When SeO2 (space group Pmc2_1) (-2% biaxial strain in the (010) plane) is calculated with HSE06+D3, the ε_zz (z normal to the (010) plane) is 1.264 %.